Simulation summary

Compound & Symmetry & System & Functional & Theoretical band-gap energy [eV] \\
\hline
TiSiGe & F222, no. 22 & (110) face, 4.2 Å film & PBE & 0.0 \\